First-principles data

According to DFT-HSE06, Hf3Ir5B2 (P4/mbm) has a density of states within about 0.4 eV of the Fermi energy of 0.194 states/eV per atom.
According to DFT-PBEsol, Zr3TaMn8 (Cm) has a density of states within about 0.4 eV of the Fermi energy of 1.281 states/eV per atom, a near-EF spin polarization of 18.94 % and a largest local magnetic moment (spin contribution) of 0.834 μB.
Experimentally, Fe3O4 (Fd-3m) has an ordered moment of 3.82 μB (single crystal, for Fe, 298 K, A (tetrahedral) site, 1.2% Ti, room temperature uncertain). According to DFT-HSE06, Fe3O4 (I41/amd) has a density of states within about 0.4 eV of the Fermi energy of 0.136 states/eV per atom, a near-EF spin polarization of -100 % and a largest local magnetic moment (spin contribution) of 4.015 μB.
According to DFT-PBEsol, neutral antisite Al on the Ga sublattice (next to 3 N) in GaAlNAs (Cm) (36 atoms per supercell) has a density of states within about 0.4 eV of the Fermi energy of 0.073 states/eV per atom.
At the HSE03 level, Al4NPAs2 (Pmm2) shows a density of states within about 0.4 eV of the Fermi energy of 0.018 states/eV per atom.
At the DFT-HSE06 level, a Nb-on-Zr substitution in HfZrTi2Si8 (Pmm2) (sublattice concentration 1/4) shows a density of states within about 0.4 eV of the Fermi energy of 0.235 states/eV per atom.
According to DFT-HSE06, Sr2FeAlO6 (P4/mmm) has a density of states within about 0.4 eV of the Fermi energy of 0.149 states/eV per atom, a near-EF spin polarization of -50.48 % and a largest local magnetic moment (spin contribution) of 3.155 μB.
According to r²SCAN+D3(BJ), YRe4Si2 (P42/mnm) has a density of states within about 0.4 eV of the Fermi energy of 0.449 states/eV per atom.
According to GAM, neutral antisite Cu on the Ag sublattice in IrAgCu6 (P4/mmm) (32 atoms per supercell) has a density of states within about 0.4 eV of the Fermi energy of 0.541 states/eV per atom.
According to r²SCAN+rVV10, a Ni-on-Pt substitution (next to 3 Mg and 6 Sn) in MgPtSn (P-62m) (sublattice concentration 1/9) has a density of states within about 0.4 eV of the Fermi energy of 0.324 states/eV per atom.
According to DFT-r2SCAN, a Ga-on-Mg substitution (site 1 of 4) in Mg9In2Al (P4/mmm) (sublattice concentration 1/36) has a density of states within about 0.4 eV of the Fermi energy of 0.379 states/eV per atom.
According to r²SCAN+rVV10, Cr6AlP (Pm-3) has a density of states within about 0.4 eV of the Fermi energy of 0.645 states/eV per atom.
At the DFT-r2SCAN level, a neutral Co vacancy (site 1 of 2) in SrCo4O8 (R-3m) (26-atom cell) shows a density of states within about 0.4 eV of the Fermi energy of 0.466 states/eV per atom, a near-EF spin polarization of -85.32 %, a M_tot per cell of 7 μB and a largest local magnetic moment (spin contribution) of 0.848 μB.
At the DFT (LDA) level, NbW4CN4 (P3m1) shows a density of states within about 0.4 eV of the Fermi energy of 0.384 states/eV per atom.
At the DFT-PBEsol level, a Hg-on-Al substitution (site 1 of 5) in TiAl3 (I4/mmm) (8.33% Hg doping) shows a density of states within about 0.4 eV of the Fermi energy of 0.437 states/eV per atom.
According to DFT-HSE06, a neutral O interstitial in Nb6SnS8 (P-3) (30 atoms per supercell) has a density of states within about 0.4 eV of the Fermi energy of 0.129 states/eV per atom.
At the DFT-PBEsol level, Nb11W (Immm) shows a density of states within about 0.4 eV of the Fermi energy of 1.290 states/eV per atom.
At the AM05 level, a neutral N interstitial in AgSb3 (R-3m) (52 atoms per supercell) shows a density of states within about 0.4 eV of the Fermi energy of 0.466 states/eV per atom.
At the DFT-PBEsol level, a Pt-on-Cu substitution in AuCuSi (F-43m) (sublattice concentration 1/8) shows a density of states within about 0.4 eV of the Fermi energy of 0.372 states/eV per atom.
At the DFT-PBEsol level, a S-on-O substitution (next to 2 Al and 1 Pt) in PtAlO4 (I41md) (sublattice concentration 1/16) shows a density of states within about 0.4 eV of the Fermi energy of 0.425 states/eV per atom.
At the HSEsol level, a Zr-on-vanadium substitution in VIr3 (Pm-3m) (25% Zr doping) shows a density of states within about 0.4 eV of the Fermi energy of 0.335 states/eV per atom.
According to MGGAC, Rh2PtNiAl4 (R-3m) has a density of states within about 0.4 eV of the Fermi energy of 0.486 states/eV per atom.
According to rVV10, Pu2Pt2In (P4/mbm) (remark: not the ground state) has a density of states within about 0.4 eV of the Fermi energy of 2.432 states/eV per atom, a near-EF spin polarization of 76.05 % and a largest local magnetic moment (spin contribution) of 4.831 μB.
At the DFT-r2SCAN level, Cu substituting for Li in Li3SrTa4O12 (Im-3) (1 in 6) shows a density of states within about 0.4 eV of the Fermi energy of 0.142 states/eV per atom.
At the vdW-DF-cx level, neutral antisite Cu on the Au sublattice (next to 2 Au and 10 Cu) in Au3Cu7 (P-1) (30 atoms per supercell) shows a density of states within about 0.4 eV of the Fermi energy of 0.286 states/eV per atom.
According to HSEsol, a Sb-on-Sn substitution (site 1 of 2) in SnGe3Si (R3m) (sublattice concentration 1/6) has a density of states within about 0.4 eV of the Fermi energy of 0.178 states/eV per atom.
According to DFT-HSE06, a neutral Pd vacancy (site 5 of 5) in VPd14Ga (P4/mmm) (32-atom cell) has a density of states within about 0.4 eV of the Fermi energy of 0.613 states/eV per atom.
At the DFT-r2SCAN level, the neutral C vacancy in TiMoCN (P3) (36 atoms per supercell) shows a density of states within about 0.4 eV of the Fermi energy of 0.377 states/eV per atom.
According to HISS, a Bi-on-Si substitution (next to 4 Mo, 1 Si and 4 Ti) in Ti2Mo3Si4 (P21/c) (sublattice concentration 1/16) has a density of states within about 0.4 eV of the Fermi energy of 0.427 states/eV per atom.
According to DFT-PBEsol, Ru5Rh3Co4 (P3m1) has a density of states within about 0.4 eV of the Fermi energy of 1.075 states/eV per atom, a near-EF spin polarization of -9.40 %, a VRH shear modulus G of 147.6 GPa, a VRH Young's modulus of 377.9 GPa, a second-order elastic constant C11 of 517.3 GPa and a second-order elastic constant C12 of 183.8 GPa.
At the AM05 level, the neutral Ca vacancy in CaMo2O4 (Cmcm) (42 atoms per supercell) shows a density of states within about 0.4 eV of the Fermi energy of 0.292 states/eV per atom.
According to DFT (LDA), Ir4Ag3 (Fmmm) has a density of states within about 0.4 eV of the Fermi energy of 0.768 states/eV per atom.